Computed values

According to r2SCAN+rVV10, HfF4 on dehydrated amorphous SiO2 with strained, exposed Si and 1.4 free OH/nm² (coverage 0.69 per nm², intact) (remark: this method missed its lab check; partly dissociated, with a bond stretched by over 18%; one small patch, and a learned potential made the glass; the surface is metastable, as it has a lower form; at best metastable, as a reacted form is lower in r2SCAN+rVV10) has an electronic adsorption energy ΔE_ads, exothermic negative of -2.63 eV.
At the HSE06-D3//r2SCAN+rVV10 level, Hf(NEt2)4 adsorbed on Si(100)-(2×1), with one OH and one H on each dimer, and every OH on the same side of the row (coverage 0.42 per nm², intact) (remark: not checked against measurements; at best metastable, as a reacted form is lower in r2SCAN+rVV10) shows an electronic adsorption energy ΔE_ads, exothermic negative of -1.07 eV.